DFT results

At the r2SCAN meta-GGA level, cobalt arsenide(011) surface in Pnma, no. 62 (As-terminated, with Co beneath) shows a tensile surface stress averaged over directions of 2.2 N/m.

According to r2SCAN meta-GGA, U$_{2}$Co$_{2}$Al(110) surface in P4/mbm, no. 127 (terminated by a half-occupied layer of U$_{2}$Co$_{2}$, with Co beneath) has a work function of 3.6 eV.

According to r2SCAN meta-GGA, Li$_{6}$O(PO$_{4}$)Br(110) surface in F-43m, no. 216 (terminated by 2 Li, with O beneath) has a calculated gap at face of 5.19 eV.

At the r2SCAN with HSE06 band edges level, S on Zn's site in Zn3Se2S in Cc (site 4a at 0.02 0.42 0.01) shows a zero phonon line (hole capture at charge -1) of 1.59 eV, a relaxation energy (hole capture at charge -1) of 0.80 eV, an emission peak if radiative (hole capture at charge -1) of 0.79 eV and an emission width at 300 K (hole capture at charge -1) of 0.48 eV.

At the r2SCAN with HSE06 band edges level, Ba on Zn's site in BaZn2(AsO4)2 in P21/c (site 4e at 0.43 0.08 0.72) shows a unpaired electrons (charge +1) of 1 and a unpaired electrons (charge 0) of 0.00.

At the r2SCAN+rVV10 with HSE06 band edges level, K on In's site in zinc-blende InP in F-43m (remark: further charges may be stable) shows a transition level above valence band (-1/-2) of 1.04 eV and a transition level below conduction band (-1/-2) of 0.37 eV.

According to r2SCAN meta-GGA, La$_{3}$CoGaS$_{7}$(10-10) surface in P6$_{3}$, no. 173 (S-terminated, with S and La beneath) has a moment within spheres of topmost atoms (Co) of 2.38 μB.

According to r2SCAN meta-GGA, the (100) facet of zhangpeishanite (barium fluorochloride) (terminated by a half-occupied layer of BaClF, with BaClF beneath) has a surface energy of 0.5 J/m².

At the r2SCAN meta-GGA level, BaRhIrO$_{6}$(10-11) surface in P312, no. 149 (terminated by 2 O, with Ir beneath) shows a work function of 5.3 eV.

At the HSE06 hybrid DFT level, the (010) surface of Rb2SiAs2 in Ibam (ending in Rb over As, from the bulk band edges) shows an ionization energy of 2.6 eV.

At the r2SCAN+rVV10 level, C$_{12}$H$_{12}$BIN$_{8}$Pb(010) surface in P-1, no. 2 (I-terminated, with N beneath, from the bulk band edges) shows an ionization energy of 6.1 eV.

At the HSE06 hybrid DFT level, silicon-site aluminum in Cu$_{2}$BeSiTe$_{4}$ in I-42m, no. 121 shows a transition level above valence band (0/-1) of 0.04 eV and a transition level below conduction band (0/-1) of 0.78 eV.